Simulation summary

Q: What does r²SCAN+D3(BJ) give for a (11$\bar{2}$0)-oriented MgGeN$_2$ surface (space group P3m1, No. 156) (6.5 Å film)?
A: The γ$_{surf}$ is 1.48 J/m^2.

Task: estimate the PET-OMat-S+D3(BJ) (machine-learned potential) result for In$_6$Se$_5$S (space group Cm, No. 8).
Answer: formation energy from the elements -0.51 eV atom⁻¹

Task: estimate the DFT (PBE) result for a (1 1 0)-oriented CsCl-type SiCo surface (space group Pm$\bar{3}$m, No. 221) (5.9 Å film).
Answer: DOS spin polarization near E$_F$ -4.11 %

Q: What does DFT (PBEsol) give for MgLu2Ga (space group Fm-3m)?
A: The lattice constant a is 7.046 Å, the mass per unit volume is 8.431 g/cm³, the average nearest-neighbor distance ⟨d$_{NN}$⟩ is 3.051 Å and the min. internuclear distance is 3.051 Å.

Q: What does DFT (PBE) give for La$_2$RuMnSi$_2$ (space group P$\bar{4}$m2, No. 115)?
A: The magnetic moment is 0.36 Bohr magnetons per atom.

Q: What does MACE-MPA-0 (machine-learned potential) give for CoNiGeSi (space group Pmc2$_1$, No. 26)?
A: The G$_H$ is 75.68 GPa and the Young's modulus E in the Hill approximation is 197.0 GPa.

Q: What does SevenNet-l3i5 (machine-learned potential) give for the (11-20) surface of Ga2NP (space group R3m) (7.1 Å film)?
A: The γ$_{surf}$ is 0.35 J/m^2.

Task: estimate the PBE+D3(BJ) result for a sheet of 6R-TaS2 (space group R3m) (4 layers).
Answer: average nearest-neighbor distance ⟨d$_{NN}$⟩ 2.466 Å, vertical distance between the top and bottom atoms 20.59 Å and average interlayer spacing 5.826 Å